Calculations on an O atom (bonded to C; O-C 1.14 Å; one of 2 alike) of intact adsorbed Ni(CO)4 on clean (110)-oriented NiAl surface (surface coverage 1.08 nm⁻²) with RPBE ΔSCF on r²SCAN+rVV10 geometries (remark: not checked against measurements; partly dissociated, with a bond stretched by over 18%; at best metastable, as a reacted form is lower) yield an O 1s binding energy plus the adsorbate-free surface's work function minus the 1s binding energy of O bonded to C in gaseous Ni(CO)4 of -2.45 eV.
With transition-state theory on rev-vdW-DF2//r²SCAN+rVV10, we obtain for the etch step (*Si)(*SiH)2SiCl + H2O(g) → (*Si)(*SiH)SiCl(OH) + *SiH2 (H2O breaking the Si-Si chain bond) on (110) surface of silicon with every outermost atom terminated by a single hydrogen atom (computational cell spanning 1.25 nm² in the surface plane) (remark: r2SCAN+rVV10 missed its lab check on barriers) a log10(r/s⁻¹) for barrier crossing per vacant site from the gas at 1 Torr and 25 °C of -32.3, a log10(r/s⁻¹) for barrier crossing per vacant site from the gas at 1 Torr and 250 °C of -17.4, a log10(r/s⁻¹) for barrier crossing per vacant site from the gas at 1 Torr and 600 °C of -9.3, a log10 of the forward rate constant (s⁻¹) at 25 °C, starting from the adsorbed reactant of -26.5 and a log10 of the forward rate constant (s⁻¹) at 250 °C, starting from the adsorbed reactant of -10.8.
With optB88-vdW//rev-vdW-DF2, we obtain for NH3* → NH2* + H* on EtCp-precovered Ir(111) (1.9 EtCp/nm²) (1.61 nm² of surface per periodic cell) (remark: not checked against measurements) a surface reaction energy ΔE, each adsorbate in its own cell of 0.41 eV.
With RPBE//rev-vdW-DF2, we obtain for N(CH3)2 loss from Si(CH3)3(N(CH3)2)* to give Si(CH3)3* + N(CH3)2* on tungsten (110) (remark: only an estimate, as no saddle converged) an E_a,app (from the gas-phase reactant) of 1.49 eV.
With PBEsol, we obtain for interstitial O at the coincidence interface of Al3Sc(111) with Ru(0001) (one solute atom per 0.87 nm², matched at 3:13 surface cells, rotated by 16.1°, Ru strained by 2.7% and 2.7%) (remark: not checked against measurements; an idealized interface, with no sites tried inside the Ru) a segregation energy at the most stable site, relative to an interstitial site in bulk Al3Sc (negative = favourable) of -0.53 eV.
Calculations on the ligand transfer F* + SiCl4 → Cl* + SiFCl3, which hands Cl to a top La atom (originally bonded to 9 F; already with 2 Cl in place of as many F) on LaF3(0001) facet (simulation cell with a 1.33 nm² cross-section parallel to the surface) with HSE06-D3(BJ)//r²SCAN+rVV10 (remark: r2SCAN+rVV10 missed its lab check on barriers; a higher saddle may lie on the way; other bonds change too) yield an intrinsic activation energy (relative to the adsorbed reactant) of 0.59 eV, a transition state energy with respect to the separated reactants of -0.17 eV, a barrier for the reverse step, starting from the adsorbed products of 1.22 eV and a highest overall barrier between any state and a later state, with the desorption step counted of 0.75 eV.
Calculations on the (001) surface of Pca2_1 Hf0.5Zr0.5O2 (polar axis c, with water at a chemical potential of -1.0 eV from a free molecule's energy at 0 K, lowest termination found, mean of both sides, with H⁺ taken off on the polarization's positive face and H⁺ added on its negative one) with r²SCAN+rVV10 (remark: this method missed its lab check) yield a surface energy of 1.02 J/m².
With r2SCAN, we obtain for an O atom (bonded to 1 In, 1 Ga and 2 Zn; 2.98 Å from the defect) at an O vacancy holding two H (charge 0; as two H on metals; the missing O was bonded to 1 Ga and 2 Zn; nearest metals Ga at 1.8 Å, Zn at 2.0 Å, Zn at 2.8 Å, In at 2.9 Å and Ga at 3.7 Å) in amorphous InGaZnO4 of low density (4.75 g/cm³) (remark: not checked against measurements; a learned potential made the glass; with the core hole its sign may differ) an initial-state O 1s core-level binding energy shift relative to the O average in the defect-free film of 0.64 eV and an O 1s binding energy shift without final-state effects, relative to the same atom in the absence of the defect of -0.11 eV.
With scalar-relativistic LDA, we obtain for an isolated pair of neutral B and V atoms (lowest electronic state found, head-on collision, by centre-of-mass energy) (remark: not checked against measurements) a distance of closest approach at 1 eV of 1.279 Å, a distance of closest approach at 3 eV of 1.210 Å, a distance of closest approach at 10 eV of 1.063 Å, a distance of closest approach at 30 eV of 0.889 Å, a distance of closest approach at 100 eV of 0.686 Å and a distance of closest approach at 300 eV of 0.4939 Å.
With a collision-limit estimate on PBE0-D3(BJ), we obtain for the gas-phase reaction Hf(CH2tBu)(NMe2)3 → Hf(NMe2)3 + CH2tBu (remark: not checked against measurements) a maximum possible log10 k∞ at 200 °C, k∞ in s⁻¹ of -13.4, a maximum possible log10 k∞ at 300 °C, k∞ in s⁻¹ of -7.4 and a maximum possible log10 k∞ at 400 °C, k∞ in s⁻¹ of -3.3.
With optB88-vdW//rev-vdW-DF2, we obtain for the reaction MoCpN* → MoN* + (Cp)* on Mo(110) (remark: the same calculation in rev-vdW-DF2 missed its lab check) an intrinsic activation energy of the surface step, from the adsorbed reactant of 0.86 eV.
Calculations on an Ir_Si center in α-quartz silicon dioxide (#154) (charge +2, spin 1/2, about C2 symmetry, nucleus: O with 1 Si at 1.74 Å and 1 Ir at 1.77 Å, 1.77 Å from the atom with the most spin, mean of 2 alike) with DD-PBE0 on HSE06 geometries yield an a_iso(¹⁷O) of -15.4 MHz, a ¹⁷O anisotropic HFCC A_aniso (A∥ = A_iso + 2A_aniso) of -25.3 MHz, a quadrupolar coupling constant χ of oxygen-17 of -7.83 MHz and a ∫(ρ↑ − ρ↓) dV over the atom's Voronoi cell of 0.118 electrons.